Formula	Symmetry	Functional	Remark	Result
C7H14Cl2O3	Pmn21	HSE06 hybrid DFT	-	theoretical band gap 6.4 eV
BaCaIrGa	R3m	r2SCAN+rVV10	-	wavelength of the reflectance dip 570 nm; dip reflectance 40 %
Y2NiRu	Amm2	r2SCAN meta-GGA	-	real part of the dielectric constant at a wavelength of 633 nm 0.81; imaginary part of the relative permittivity at 633 nm 23
Ba7Ge6	Pnma	HSE06 hybrid DFT	-	theoretical band gap 0.0 eV
Ca2Pd6GeB	R-3m	r2SCAN meta-GGA	metallic, and in good metals electrons carry most of the heat	B/G 3.00; longitudinal elastic wave velocity (vl) 4.71 km/s; vt 2.26 km/s; average sound velocity 2.54 km/s; θD 291 K; lower limit of lattice thermal conductivity 0.76 W/m-K
Y6PTe3S2	C2/m	r2SCAN+rVV10	-	perceptual lightness L* 66; a* -1; color parameter b* 17; chroma C* 17
ScIrAl2	Cmcm	r2SCAN meta-GGA	metallic, and in good metals electrons carry most of the heat	B/G 2.36; longitudinal elastic wave velocity (vl) 5.22 km/s; vt 2.72 km/s; average sound velocity 3.04 km/s; θD 351 K; lower limit of lattice thermal conductivity 0.89 W/m-K
Am2ZrTiO6	I4/m	r2SCAN+U	-	solar absorptivity of the opaque material 76 %; VLT (10 nm film) 76 %; spectral width of the hyperbolic regime 0.00 eV; interband ε2 averaged over 800–2500 nm 8.9
MnNiIrGa	I-4m2	r2SCAN meta-GGA	-	slope of ln(magnetic moment) vs. ln(volume) 0.61; bulk modulus (K) 198 GPa
Ni2Cu2Zn7	Imm2	r2SCAN meta-GGA	-	ρλ along the worst axis 14.1 ×10⁻¹⁶ Ω m²
Ti2TeSe3	C2/m	r2SCAN+rVV10	-	shear modulus μ 22.0 GPa; modulus of elasticity in tension 54.0 GPa; Poisson ratio 0.22; mass density 5.40 g/cm³; bulk modulus (K) 27.6 GPa; universal anisotropy index A^U 2.4
Ca3Au7Sn4	Imm2	r2SCAN meta-GGA	-	Fermi-level DOS projected onto Ca 3d orbitals (per eV per Ca atom) 0.34; Fermi-level DOS projected onto Au 5d orbitals (per eV per Au atom) 0.091; Fermi-level DOS projected onto Sn 5s orbitals (per eV per Sn atom) 0.059; Fermi-level DOS projected onto Sn 5p orbitals (per eV per Sn atom) 0.43
HfCu2Ga3	Cmmm	r2SCAN meta-GGA	-	ħω_p 5.75 eV; RMS Fermi velocity 7.91 ×10⁵ m/s; figure of merit ρ0λ 12.6 ×10⁻¹⁶ Ω m²; minimum unscreened plasma frequency 4.05 eV; highest plasma frequency ωp in any direction 7.16 eV; resistivity scaling figure of merit ρλ for the best axis 7.87 ×10⁻¹⁶ Ω m²
Np2Be4AlSi3	P-4m2	r2SCAN meta-GGA	-	spectral reflectance R(λ) at 450 nm 48 %; spectral reflectance R(λ) at 550 nm 47 %; spectral reflectance R(λ) at 633 nm 50 %; spectral reflectance R(λ) at 650 nm 50 %
Sr3Mg2Au3Sn	Amm2	r2SCAN meta-GGA	-	average Bader volume of Sr 19.9 Å3; average Bader volume of Mg 10.0 Å3; average Bader volume of Au 41.1 Å3; average Bader volume of Sn 34.4 Å3
SrIrPd2Ga4	R-3m	r2SCAN meta-GGA	-	spectral reflectance R(λ) at 450 nm 41 %; spectral reflectance R(λ) at 550 nm 53 %; spectral reflectance R(λ) at 633 nm 55 %; spectral reflectance R(λ) at 650 nm 55 %